Computed values

| Formula | System | Theory | Cu-Cu bond length (min) [Å] | Longest Cu–Cu bond length [Å] | Cu(surface)-O(adsorbate) bond distance [Å] |
|---|---|---|---|---|---|
| bare Cu(111) | surface Cu atom (bonded to 9 Cu, and to O of the adsorbate; 0.1 Å above the adsorbate-free surface's top heavy atom) beside intact adsorbed BuPO3H2, coverage 0.67 per nm² | r²SCAN+rVV10 | 2.54 | 2.57 | 2.02 |